Simulation summary

PBEsol run on α-TeVO4, under biaxial strain of +0.5% in the (100) plane finished: largest local spin magnetic moment μ_spin = 0.986 Bohr magnetons, strain-induced change in total energy = 0.275 meV atom⁻¹, average in-plane normal stress (+ tensile, − compressive) = 0.934 GPa
LDA run on orthorhombic Cu2GeSe3 (Imm2) finished: DOS near E_F (about ±0.2 eV) = 0.156 states/eV per atom
r2SCAN run on AlMoCo10 (R-3) finished: DOS near E_F (about ±0.4 eV) = 0.940 states/eV per atom, spin polarization ratio near the Fermi energy = -54.02 %, largest local spin magnetic moment μ_spin = 1.674 Bohr magnetons
PBEsol run on Ir3Al3Si (R-3m), lattice fixed to that of Co3Al3Si finished: computed E_g = 0.00 eV
PBEsol+DMFT run on CoTiF6 (Fm-3m), on the lattice of MnTiF6 finished: largest long-lived d-shell local moment in the paramagnetic state = 2.920 Bohr magnetons, largest instantaneous d-shell magnetic moment = 2.935 Bohr magnetons
BLYP run on Ir3Te4 (R-3m), +1.6% biaxial strain in (11-20), no Poisson relaxation finished: DOS near E_F (about ±0.2 eV) = 0.963 states/eV per atom
r2SCAN run on ordered MgS0.5Se0.5 (I4_1/amd) finished: formation energy = -1.56 eV per atom
PBEsol run on Ge3Si2C (Cm), under biaxial strain of -2% in the (001) plane finished: volume = 17.1 A^3/atom